Crystal	Space group	Functional	Result
MgTi$_{2}$O$_{4}$	P1	DFT (r2SCAN)	Weiss temperature 165 K
Fr2TlAgI6	Fm-3m	r2SCAN+rVV10	density of states at the Fermi level with spin-orbit coupling 0.26 per eV per atom
ScCu3Zn6	P21/c	DFT (r2SCAN)	nearest-neighbour bond length d(Cu–Zn) 2.41 Å; nearest-neighbour bond length d(Sc–Cu) 2.72 Å
VRhB$_{3}$	Cmcm	DFT (r2SCAN)	spectral reflectance R(λ) at 450 nm 54 %; spectral reflectance R(λ) at 550 nm 52 %; spectral reflectance R(λ) at 633 nm 54 %; spectral reflectance R(λ) at 650 nm 54 %
Zr$_{3}$CNS	P$\bar{3}$m1	hybrid DFT (HSE06)	calculated VBM–CBM gap 0.00 eV
Y$_{3}$ZnGa$_{2}$	P$\bar{3}$m1	DFT (r2SCAN)	unscreened Drude ħω_p 3.20 eV; minimum unscreened ħω_p over polarizations 3.14 eV; lowest volume plasmon energy E$_{p}$ 13.45 eV; solar-weighted absorptance of an optically thick sample 43 %; luminous transmittance T$_{lum}$ for a 10 nm thin film 17 %; width of the energy range where the principal components of Re ε differ in sign 0.00 eV
Sc12C5S	C2/m	DFT (r2SCAN)	elastic constant C$_{11}$ 203 GPa; elastic constant C$_{12}$ 51.4 GPa; elastic constant C$_{13}$ 23.6 GPa; elastic constant C$_{22}$ 203 GPa; elastic constant C$_{23}$ 23.7 GPa; elastic constant C$_{33}$ 156 GPa
K$_{2}$H$_{2}$P$_{2}$O$_{6}$·H$_{2}$O	P2$_{1}$/c	DFT (r2SCAN)	potassium 3p occupation number per atom 6.0; normalized first moment of the occupied K 3p projected density of states about the VBM -11.24 eV; hydrogen 1s occupation number per atom 0.4; normalized first moment of the occupied H 1s projected density of states about the VBM -7.16 eV; phosphorus 3p occupation number per atom 1.6; normalized first moment of the occupied P 3p projected density of states about the VBM -5.21 eV
HfTi$_{2}$As	Cmcm	DFT (r2SCAN)	E$_{f}$ -0.77 eV per atom
glaserite-type Na$_{3}$Fe(PO$_{4}$)$_{2}$	-	r2SCAN+U	elastic constant C$_{46}$ -7.3 GPa
Ta$_{4}$SnGeC$_{2}$	P$\bar{6}$m2	DFT (r2SCAN)	average net Bader charge per Ta atom 1.44 e; average net Bader charge per Sn atom -0.70 e; average net Bader charge per Ge atom -1.00 e; average net Bader charge per C atom -2.02 e
YCu$_{3}$Ni$_{4}$O$_{12}$	Im$\bar{3}$	r2SCAN+U	modulus of rigidity (G) 95.8 GPa; elastic modulus (E) 249 GPa; Poisson's ratio (μ) 0.30; calculated density 6.32 g/cm3; K 209 GPa; universal elastic anisotropy index 0.00
PdCuSb$_{2}$	P$\bar{3}$m1	DFT (r2SCAN)	antimony 5p occupation number per atom 3.4; occupied Sb 5p band centre relative to E$_{F}$ -3.50 eV
LaCu2Al3	P6/mmm	DFT (r2SCAN)	incompressibility 98 GPa
SrLaCuSi$_{3}$	Fmmm	DFT (r2SCAN)	V/N 21.9 Å^3/atom
Ba$_{2}$PuO$_{2}$(AsO$_{4}$)$_{2}$	C2/m	DFT (r2SCAN)	m$_{h}$* along b 2.8 m0; m*$_{h}$ (23° off [101]) 15 m0